- clean NiSi(010) (Pnma setting, b the shortest axis), reacted CF3COOH (split into OH (on Si) and C2F3O (on Ni and Si)), coverage 0.89 per nm²: r2SCAN on r2SCAN+rVV10 geometries (remark: the thin slab distorts; the surface is metastable, as it has a lower form; other products may be lower) work function with the adsorbate 5.37 eV
- one Cu atom on a free-standing trigonal-prismatic (1H) MoTe2 monolayer missing one Te atom from its upper face, where it lands from above, in a periodic sheet of 62 atoms: r2SCAN+rVV10 highest filled level relative to the vacuum (on the atom's side) -4.75 eV, lowest empty level relative to the vacuum (on the atom's side) -4.31 eV
- the reaction CH2C(O)CHCO* + O* → CHC(O)CHCO* + OH* on Ru(10-11): rev-vdW-DF2 (remark: this method missed its lab check) activation barrier from the separately adsorbed reactants 1.71 eV
- the gas-phase reaction Si(SiH3)(OMe)3 → Si(SiH3)(OMe)2 + OMe: r2SCAN-D4//PBE0-D3(BJ) (remark: not checked against measurements) bond dissociation enthalpy at 298 K 456.4 kJ/mol
- the gas-phase reaction Si(CH3)3(N(C(CH3)(NCH3))(CH3)) → Si(CH3)3(NC(CH3)(NCH3)) + CH3: ωB97M(2)//PBE0-D3(BJ) (remark: not checked against measurements; a species has a lower, rearranged form) reaction enthalpy at 298 K 342.6 kJ/mol
- third transition state in the aqueous cleavage of the Si-N bond of SiF3-NHSiH3 (a cluster model of silicon nitride) by HF with acetic acid, 3 further explicit waters, etchant at 1 mol/L, its parts already together, associative path; at this point: Si-O forms: ωB97M-V/SMD//B3LYP-D4 Si-N Wiberg bond order (bond to the leaving group) 0.48, intrinsic atomic orbital charge on the central Si 2.06 e, intrinsic atomic orbital charge on the leaving N -0.95 e
- hydroxylated MgO(111), with 13.1 bridging OH per nm², after replacing 3.3 OH per nm² by Cl, 0.92 nm² cell: HSE06//r2SCAN+rVV10 highest occupied level of the slab's upper half (relative to vacuum) -6.79 eV
- reaction Al(Me-amd)I2* → AlI2* + Me-amd* on Al-terminated θ-CuAl2(001), Me-amd: N,N'-dimethylacetamidinate: RPBE//rev-vdW-DF2 (remark: only an estimate, as no saddle converged; the top lies below the separated reactants or products) activation barrier from the adsorbed reactant -0.15 eV, energy of the transition state relative to the gas-phase reactant -0.21 eV
- AlMe3 adsorbed on amorphous InGaZnO4 with 6.9 OH per nm², coverage 0.86 per nm², intact: r2SCAN+rVV10 (remark: one small patch, and a learned potential made the glass; the surface is metastable, as it has a lower form; at best metastable, as a reacted form is lower in r2SCAN+rVV10) net Bader charge on the adsorbate 0.05 e, vacuum level shift on adsorption 0.56 eV
- α-cristobalite SiO2(101) with 4.9 single silanols per nm², Ta atom (in C6H19N3OTa; bonded to 3 N and O, and to O of the surface) of the adsorbed product of the step O-Ta(NMe2)4* + H2O → O-Ta(NMe2)3(OH)* + HNMe2 (earlier: Ta(NMe2)5 binds at O-H and loses NMe2 as HNMe2), coverage 0.61 per nm²: HSE06 ΔSCF on r2SCAN+rVV10 geometries (remark: not checked against measurements; the product may have lower forms; less sure for a transition metal in a compound) core-level Ta 4f7/2 binding-energy shift (relative to Ta bonded to 5 N in gaseous Ta(NMe2)5) 1.38 eV
- H⁻ + AlH2(C2H4)⁺ ion-pair channel of gas-phase AlH3(C2H4) under electron impact: r2SCAN-D4//ωB97X-D3(BJ) (remark: not checked against measurements) thermochemical threshold energy at 0 K 8.96 eV
- gaseous AlH(NH2), name: amidohydridoaluminium: ωB97M-V without VV10//ωB97X-D3(BJ) dipole moment 0.99 D
- isolated system of one neutral arsenic atom and one neutral osmium atom, lowest electronic state found, classical scattering by the repulsive part of the potential, by centre-of-mass energy: scalar-relativistic MP2 (remark: not checked against measurements) momentum-transfer cross section (at 100 eV) 4.68 Å², momentum-transfer cross section (at 300 eV) 3.06 Å², momentum-transfer cross section (at 1000 eV) 1.73 Å²
- wurtzite indium mononitride (No. 186), As at the N position: DD-RSH-CAM (remark: this method missed its lab check) lowest stable charge 0.00 e
- a-Si3N4 surface bearing 4.3 NH2 groups and 4.3 NH groups per nm², reaction [CH3O3S]* + HfCp(NMe2)3 → NMe2* + [CH3O3S]Hf(C5H5)(NMe2)2 (HfCp(NMe2)3 = (cyclopentadienyl)tris(dimethylamido)hafnium) at a full inhibitor layer of methanesulfonic acid (bound by MeSO3H + NH2* → CH3SO3* + NH3; 3.4 per nm²), 1.16 nm² cell, gas at 10 Pa: transition-state theory on ωB97M-V//r2SCAN+rVV10 (remark: not checked against measurements; from a constrained structure, not a true saddle; its edge-sharing tetrahedra may be unusually reactive; one patch of a glass that a learned potential made; the final products' energy is unknown; the slab has a lower form; with estimated vibrations) log10 of the net rate per site in s⁻¹, ignoring competing reactions (150 °C) -41.4, log10 of the net rate per site in s⁻¹, ignoring competing reactions (250 °C) -34.3, log10 of the net rate per site in s⁻¹, ignoring competing reactions (350 °C) -29.5
- decomposition of chemisorbed or physisorbed AlFI to surface-bound AlF and I on Al/Co-terminated CoAl(110): r2SCAN+rVV10//rev-vdW-DF2 (remark: this method puts whole depositions too far uphill; a bond is so stretched that an adsorbate may be little more than its pieces; the slab's lower magnetic state isn't used) reaction energy (each species adsorbed separately) -0.16 eV
- amorphous mixed oxide of indium, gallium and zinc in the atomic proportions 1:1:2, O atom (bonded to 2 In, 1 Ga and 2 Zn at 2.05 to 2.32 Å), defect-free, quenched sample 6: LAK on r2SCAN geometries (remark: such values missed their lab check; a learned potential made the glass) quadrupole coupling C_Q of ¹⁷O 2.52 MHz
- CFCOH adsorbed on the Cu(111) surface: r2SCAN+rVV10//rev-vdW-DF2 (remark: the same calculation in rev-vdW-DF2 missed its lab check on binding energies) harmonic free energy of adsorption at 10 Pa (200 °C) -1.82 eV, harmonic free energy of adsorption at 10 Pa (300 °C) -1.54 eV, harmonic free energy of adsorption at 10 Pa (400 °C) -1.26 eV
- gas-phase reaction [GaCl]2 → 2 GaCl: a collision-limit estimate on r2SCAN-D4//PBE0-D3(BJ) (remark: not checked against measurements) log10 of an upper bound on the high-pressure rate constant in s⁻¹ (200 °C) 9.2, log10 of an upper bound on the high-pressure rate constant in s⁻¹ (300 °C) 10.4, log10 of an upper bound on the high-pressure rate constant in s⁻¹ (400 °C) 11.2
- rutile germanium(IV) oxide (No. 136), oxygen–germanium divacancy, charge -2: r2SCAN Bader charge of O (one atom 2.0 Å from the defect's centre) -1.22 e, Bader charge of O (mean over 2 atoms 2.2 Å from the defect's centre) -1.21 e, Bader charge of O (one atom 2.3 Å from the defect's centre) -1.27 e, Bader charge of Ge (one atom 2.4 Å from the defect's centre) 2.49 e, Bader charge of Ge (one atom 2.8 Å from the defect's centre) 2.51 e, Bader charge of O (mean over 5 atoms 2.9 Å from the defect's centre) -1.28 e
- polar orthorhombic (Pca21) ZrO2 with La on 12.5% of the cation sites and compensating vacancies on 3.12% of the O sites, with the dopants clustered on neighbouring sites, stress-free, Zr28La4O62 cell: r2SCAN+rVV10 (remark: not checked against measurements; the polar phase is strongly distorted) lattice constant a 5.298 Å, lattice constant b 5.138 Å, lattice constant c 5.184 Å
- a Si dangling bond (backed by three Si) near the interface of SiO2 on Si(001), 0.7 Å into the Si from interface 2, total charge 0, reaction: Si• + H2 → Si-H + H: r2SCAN + harmonic transition-state theory (remark: one path at one site in one model; the released atom ends up bonded, not free; an end point may not be fully relaxed; more than one step, with one saddle converged; only H's modes are counted; no tunnelling; the same calculation in HSE06 missed its lab check) kinetic isotope effect on the forward rate, hydrogen over deuterium (at 125 °C) 4.4, kinetic isotope effect on the forward rate, hydrogen over deuterium (at 400 °C) 2.8, kinetic isotope effect on the reverse rate, hydrogen over deuterium (at 125 °C) 4.2, kinetic isotope effect on the reverse rate, hydrogen over deuterium (at 400 °C) 2.3
- HfO2 (Pca21), C on O's site next to a vacancy of O, charge -1, spin 1/2, on the O site with 3 Hf at a mean 2.10 Å and the O site with 4 Hf at a mean 2.18 Å, about C1 symmetry, nucleus: Hf with 6 O at 2.09 to 2.29 Å and 1 C at 2.13 Å, 6.33 Å from the atom with the most spin: PBEsol on HSE06 geometries (remark: this charge is never the stable one; the electron may be partly the host's own) net spin on the atom (in its Voronoi cell) 0.020 electrons
- aqueous conversion of [Zn(CH2N5)(OH)(H2O)2] (distorted tetrahedral, singlet, ligand bound by 1 ring N) to [Zn(CH3N5)(OH)2(H2O)] (tetrahedral, singlet, ligand bound by 1 ring N, protonated at ring N), balanced by liquid water; ligand, in any protonation state: 5-aminotetrazolate: PBE0-D3(BJ)/SMD//B3LYP-D4 with no outer waters (remark: not checked against measurements) standard Gibbs energy change at 25 °C 11.2 kJ/mol
- decomposition of adsorbed Al(CH2CHCH2)(C2H5) to adsorbed Al(C2H5) and adsorbed CH2CHCH2 on Al/Ir-terminated IrAl(110): rev-vdW-DF2 (remark: this method puts whole depositions too far uphill) reaction energy (each species adsorbed separately) -0.51 eV
- MoOCl4 on W(110) bearing a (2×1) half layer of O at threefold sites, coverage 0.88 per nm², intact: r2SCAN+rVV10 (remark: partly dissociated, with a bond stretched by over 18%; at best metastable, as a reacted form is lower in r2SCAN+rVV10; a bond of the surface opens) net Bader charge on the adsorbate -1.54 e, work function change on adsorption 0.82 eV
- CH2NH_ads → CH2N_ads + H_ads on silicon-terminated tetragonal WSi2(112): rev-vdW-DF2 N-H distance in the transition state (breaking bond) 1.54 Å, magnitude of the transition state's imaginary frequency (rigid slab) 1319 cm-1, net Bader charge on the adsorbate in the transition state -1.79 e, zero-point correction to the forward barrier -0.17 eV
- amorphous Al2O3 with 7.2 OH per nm², reaction [C5H7O2]* + Mo(CO)6 → [C5H7O2]Mo(CO)5* + CO at a full inhibitor layer of acetylacetone (enol) (bound by Hacac + OH* → C5H7O2* + H2O; 3.6 per nm²), 1.11 nm² cell, gas at 10 Pa: transition-state theory on optB88-vdW//r2SCAN+rVV10 (remark: not checked against measurements; one patch of a glass that a learned potential made; the slab has a lower form; with estimated vibrations) Arrhenius activation energy of the reaction from the adsorbed state (250 °C) 1.16 eV, log10 of the rate constant of the reaction from the adsorbed state in s⁻¹ (250 °C) 1.7, log10 of the reverse rate constant in s⁻¹ (250 °C) 9.9, log10 of the reaction probability per collision (250 °C) -9.4
- La-doped m-ZrO2 (P21/c, 6.25% cation substitution, charge-compensating vacancies at 1.56% of O sites, dopants sequentially filling neighboring cation planes normal to the polar-phase b axis), stress-free, Zr30La2O63 cell: r2SCAN mean static permittivity (at fixed strain) 21.2, lowest principal static permittivity (at fixed strain) 17.7, middle principal static permittivity (at fixed strain) 22.3, highest principal static permittivity (at fixed strain) 23.5
- In-Zn-O in the amorphous phase (In:Zn at. ratio 2:1), O atom (bonded to 4 In; 3.04 Å from the defect) at an O vacancy holding one H (charge +1; as H on metal; the missing O was bonded to 4 In; nearest metals In at 2.1 Å, In at 2.2 Å, In at 2.6 Å, In at 3.0 Å and In at 3.5 Å): LAK on r2SCAN geometries (remark: such values missed their lab check; a learned potential made the glass) quadrupole coupling C_Q of ¹⁷O -2.12 MHz
- BAs (boron monoarsenide) (No. 216), (110) APB, after sliding sideways from the ideal structure, under 2% tensile biaxial strain in the plane: LDA on r2SCAN geometries (remark: not checked against measurements) fault energy 264 mJ/m²
- isolated system of one neutral oxygen atom and one neutral calcium atom, lowest electronic state found, relative to the separate atoms: scalar-relativistic MP2 (remark: not checked against measurements) interaction energy (0.1 Å apart) 11714.1 eV, interaction energy (0.125 Å apart) 8218.3 eV, interaction energy (0.15 Å apart) 6052.8 eV, interaction energy (0.2 Å apart) 3554.2 eV, interaction energy (0.25 Å apart) 2228.5 eV, interaction energy (0.3 Å apart) 1477.5 eV